Calculated properties

When a surface O atom (bonded to Si, and to Si of the adsorbate; 0.4 Å below the adsorbate-free surface's top heavy atom) beside the adsorbed product of the step O-H* + Si(nPr)Cl3 → O-SiCl3* + C3H8 on amorphous SiO2 surface with OH at an areal density of 4.1 nm⁻² (adsorbate coverage of 0.69 per nm²) is calculated with r2SCAN+rVV10 (remark: one small patch, and a learned potential made the glass; the surface is metastable, as it has a lower form; the product may have lower forms), the bond length O-Si is 1.62 Å and the bond length O-Si (to the adsorbate) is 1.60 Å.